1. Si(100)-(2×1):F with one F per dimer atom, etch step F2(g) → F (on a further Si and a further Si) + F (on the site's neighbour Si), with the surface's Si-Si parted (the first reaction of F2 near the Si-Si dimer bond of (*O)2(*SiF)SiF; O inserted in two of its back bonds), 1.18 nm² surface cell: r2SCAN+rVV10 change in outward dipole moment per cell from the initial surface to the transition state 0.02 e Å, charge q on the reacting Si at the TS geometry by Hirshfeld partitioning 0.18 e, outward supercell dipole with surface-bound products minus that of the starting surface -0.06 e Å